First-principles data

HSE06 ΔSCF on r2SCAN+rVV10 geometries run on (OH + H)/Si(100)-(2×1) (one pair per dimer, all OH on one side of the row), Si atom (in SiH2; bonded to 2 H, and to O and Si of the surface) of reacted SiH2 (turned into H3OSi (with OH from the slab, on Si)), coverage = 0.85/nm2 (remark: not checked against measurements; the surface is metastable, as it has a lower form; other products may be lower) finished: silicon 2p3/2 core-electron binding energy shift (ΔCEBE) from Si bonded to 2 H in gaseous SiH2 = -3.23 eV